Computed values

TASK predicts that B4 MgSe has a conduction-band effective mass of 0.26 m₀.

r2SCAN+D3(BJ) predicts that ordered In0.5Ga0.5Se0.5Te0.5 in R3m, rhombohedral has a conduction-band effective mass of 0.11 m₀.

OFR2 gives C2H10N2OS3W in P21/c a conduction-band effective mass of 2.84 m₀.

r2SCAN predicts that KHBr2 in I4/mcm, tetragonal ([001], [100] shear strain component = +3%) has a conduction-band effective mass of 0.36 m₀.

EV93 gives K6Na6BiP3 in Cm, monoclinic a conduction-band effective mass of 0.12 m₀.

PBEsol gives Zn6TiO8 in Fm-3m, cubic a conduction-band effective mass of 0.24 m₀.

HSE06+D3(BJ) gives C14H12O8S4 in P-1, triclinic (+0.5% axial strain in the [001] direction) a conduction-band effective mass of 2.97 m₀.

HSE06 predicts that MgZn3S2Se2 in Cmm2 has a conduction-band effective mass of 0.19 m₀.

HSE06 predicts that Al3Cu3SeS5 in P31m (on the lattice of Sc3Cu3SeS5) has a conduction-band effective mass of 0.37 m₀.

HSE06 predicts that Al6Si5 in R-3c (+1% uniaxial strain along [0001]) has a conduction-band effective mass of 0.23 m₀.

LDA gives ordered W0.25Mo0.75Se2 in P-6m2, hexagonal a conduction-band effective mass of 0.55 m₀.

HSE06 predicts that NaSc2SbO6 in R3, rhombohedral has a conduction-band effective mass of 0.61 m₀.

vdW-DF-cx predicts that NaSbV4O12 in P-1, triclinic ((001)-plane biaxial strain: +3%) has a conduction-band effective mass of 3.05 m₀.

PBEsol gives BeZn4Se5 in I-4, tetragonal a conduction-band effective mass of 0.12 m₀.

r2SCAN+D3(BJ) gives C22H12S2 in P21, monoclinic (under 6 GPa) a conduction-band effective mass of 1.34 m₀.

vdW-DF3-opt1 gives CdCN2 in R-3m (-0.8% biaxial strain in the (0001) plane) a conduction-band effective mass of 0.69 m₀.

r2SCAN predicts that Sc2ZnSnN4 in Pm, monoclinic has a conduction-band effective mass of 0.20 m₀.

r2SCAN predicts that Pb4MgSe2Te3 in I4mm, tetragonal has a conduction-band effective mass of 0.28 m₀.

TM predicts that ScIn3S6 in R-3, rhombohedral has a conduction-band effective mass of 0.18 m₀.

r2SCAN gives Al2SSe2 in I41md (at 2 GPa) a conduction-band effective mass of 0.39 m₀.

r2SCAN+D3(BJ) gives C4H20Cl6Ir2O6 in P-1 (at 2 GPa) (remark: doubtful) a conduction-band effective mass of 2.83 m₀.

r2SCAN gives hexagonal SrNiO3 in P63/mmc (+1.6% biaxial strain in the (11-20) plane) (remark: doubtful) a conduction-band effective mass of 1.42 m₀.

HSE06+D3 gives Al6Se5S in P3m1, trigonal (under 2 GPa) a conduction-band effective mass of 0.42 m₀.

MS-PBEl predicts that WSe2 in P-6m2 (at 2 GPa) has a conduction-band effective mass of 0.49 m₀.

PBEsol+D3(BJ) gives ordered Ag2Si0.5Ge0.5S3 in Cm, monoclinic a conduction-band effective mass of 0.18 m₀.

HSE06+D3 predicts that ZnGa2S4 in P-3m1 (at 2 GPa) has a conduction-band effective mass of 0.25 m₀.

mBEEF predicts that YCuS2 in R-3m, rhombohedral has a conduction-band effective mass of 0.75 m₀.

HSE06 gives Sr4As2ClBr in P-1 (at 6 GPa) a conduction-band effective mass of 0.31 m₀.

TPSS predicts that SnC in P63mc, hexagonal (-0.8% axial strain in the [11-20] direction) has a conduction-band effective mass of 0.07 m₀.

r2SCAN gives Bi3SbS3 in P21/m, monoclinic ((100)-plane biaxial strain: -1%) a conduction-band effective mass of 0.43 m₀.

r2SCAN predicts that Na2InBiBr6 in R3, rhombohedral has a conduction-band effective mass of 1.03 m₀.

r2SCAN gives RbAlSe2O8 in P-3m1, trigonal a conduction-band effective mass of 0.50 m₀.